Calculated properties

Q: What does PBE give for a nanosheet of BiCl3 (in-plane uniaxial ε = +0.8%, ⊥ shortest lattice translation)?
A: The energy relative to the unstrained cell is -0.058 meV/atom and the uniaxial stress, positive in tension is 0.062 N/m.

Task: estimate the EAM (force field) result for WMo [Ama2] (+2.4% biaxial strain in the (010) plane).
Answer: energy relative to the unstrained cell 26.27 meV/atom and mean in-plane stress, positive in tension 10.46 GPa

Task: estimate the EAM (force field) result for Al3Co [P4/mmm] (uniaxial strain ε = +1.2% along [100]).
Answer: energy relative to the unstrained cell 0.701 meV/atom and uniaxial stress, positive in tension 1.220 GPa

Q: What does PET-OMAD-S (machine-learned potential) give for a nanosheet of Bi2GeTe4 (in-plane uniaxial ε = +0.5%, ⊥ shortest lattice translation)?
A: The energy relative to the unstrained cell is 0.090 meV/atom and the uniaxial stress, positive in tension is 0.253 N/m.

Q: What does PET-OMat-S (machine-learned potential) give for Hf3O10Zr2 [R-3m] (+4.5% equibiaxial strain in (10-10))?
A: The energy relative to the unstrained cell is 42.41 meV/atom and the mean in-plane stress, positive in tension is 12.91 GPa.

Task: estimate the MACE-MPA-0 (machine-learned potential) result for a nanosheet of MoO4Ta (strained +1.5% along both in-plane axes).
Answer: energy relative to the unstrained cell 8.455 meV/atom and mean in-plane stress, positive in tension 3.403 N/m

Task: estimate the PET-OMat-S (machine-learned potential) result for zincblende GaSb (uniaxial strain ε = +0.8% along [001]).
Answer: energy relative to the unstrained cell 0.360 meV/atom and uniaxial stress, positive in tension 0.467 GPa

Task: estimate the PBEsol result for ScInN2 [P4/mmm] (+1% uniaxial strain along [110], other dimensions held).
Answer: energy relative to the unstrained cell 1.090 meV/atom and uniaxial stress, positive in tension 3.189 GPa

Q: What does PET-OMat-S (machine-learned potential) give for Al3PtRu4Ti2 [R3m] (+3% [0001] uniaxial strain, lateral dimensions fixed)?
A: The energy relative to the unstrained cell is 12.18 meV/atom and the uniaxial stress, positive in tension is 8.858 GPa.

Q: What does MACE-MPA-0 (machine-learned potential) give for Ge2IrNiPd2 [P-4m2] (uniaxial strain ε = -1.2% along [100])?
A: The energy relative to the unstrained cell is 0.340 meV/atom and the uniaxial stress, positive in tension is -0.584 GPa.

Task: estimate the MACE-MPA-0 (machine-learned potential) result for a nanosheet of Bi2In3Sb2ScTe12 (strained +1.5% along both in-plane axes).
Answer: energy relative to the unstrained cell 2.933 meV/atom and mean in-plane stress, positive in tension 0.930 N/m

Q: What does PET-OMAD-S (machine-learned potential) give for As2GaIn3Sb2 [P-4m2] (-0.75% equibiaxial strain in (001))?
A: The energy relative to the unstrained cell is 0.678 meV/atom and the mean in-plane stress, positive in tension is -0.486 GPa.

Task: estimate the PET-OMAD-S (machine-learned potential) result for Al2In4P5Sb [Pm] (uniaxial strain ε = -1.5% along [001]).
Answer: energy relative to the unstrained cell 1.744 meV/atom and uniaxial stress, positive in tension -1.487 GPa

Q: What does SevenNet-l3i5 (machine-learned potential) give for NbO8Ti3 [P2/m] (-1.5% equibiaxial strain in (100))?
A: The energy relative to the unstrained cell is 4.015 meV/atom and the mean in-plane stress, positive in tension is -3.894 GPa.

Q: What does PET-MAD-S 1.6+D3(BJ) (machine-learned potential) give for HgLiP [F-43m] (+1% equibiaxial strain in (111))?
A: The energy relative to the unstrained cell is 1.473 meV/atom and the mean in-plane stress, positive in tension is 1.246 GPa.

Q: What does PET-OMat-S+D3(BJ) (machine-learned potential) give for I2K4O [I4/mmm] (+2% equibiaxial strain in (100))?
A: The energy relative to the unstrained cell is 3.159 meV/atom and the mean in-plane stress, positive in tension is 0.698 GPa.

Q: What does GFN1-xTB (tight binding) give for GeSn [R3m] (+1% equibiaxial strain in (0001))?
A: The energy relative to the unstrained cell is 1.686 meV/atom and the mean in-plane stress, positive in tension is 0.803 GPa.

Task: estimate the EAM (force field) result for AgCoCu3 [Imm2] (uniaxial strain ε = -0.5% along [010]) (remark: doubtful: it relaxed to a cell whose proportions differ from the given one's by over 8%).
Answer: energy relative to the unstrained cell 0.026 meV/atom and uniaxial stress, positive in tension -0.125 GPa

Q: What does PET-OMAD-S (machine-learned potential) give for hcp Al (applied [1-100]–[11-20] shear of +4.5%)?
A: The energy relative to the unstrained cell is 2.914 meV/atom and the shear stress is 1.326 GPa.

Q: What does PBEsol give for Cs4HfSnCl12 [R-3m] (+3% biaxial strain in the (10-10) plane, other dimensions held)?
A: The energy relative to the unstrained cell is 3.226 meV/atom and the mean in-plane stress, positive in tension is 0.627 GPa.

Task: estimate the PBE result for cubic O3W (uniaxial strain ε = -1.5% along [110]).
Answer: energy relative to the unstrained cell 2.359 meV/atom and uniaxial stress, positive in tension -3.414 GPa

Task: estimate the PET-OMat-S (machine-learned potential) result for YbCrMnBi2 [P3m1] (+1% biaxial strain in the (0001) plane) (remark: doubtful: it relaxed to a cell whose proportions differ from the given one's by over 8%).
Answer: energy relative to the unstrained cell 0.774 meV/atom and mean in-plane stress, positive in tension 0.477 GPa

Task: estimate the MACE-MPA-0 (machine-learned potential) result for CoHf2Ni3Si4 [C222] (uniaxial strain ε = -3% along [100]).
Answer: energy relative to the unstrained cell 8.778 meV/atom and uniaxial stress, positive in tension -7.171 GPa

Task: estimate the CHGNet 0.3.0 (machine-learned potential) result for NiS [Fm-3m] (-0.5% equibiaxial strain in (001)).
Answer: energy relative to the unstrained cell 1.615 meV/atom and mean in-plane stress, positive in tension -3.756 GPa